Q: What does r2SCAN+D3(BJ) give for VMo3S8 (space group Pm)?
A: The density of states within about 0.4 eV of the Fermi level is 0.408 states/eV per atom.

Q: What does LDA give for the neutral point defect S_i in 1T-TiS2 (space group P-3m1) (+1.5% biaxial strain in the (0001) plane, 27-atom supercell)?
A: The density of states within about 0.4 eV of the Fermi level is 0.212 states/eV per atom.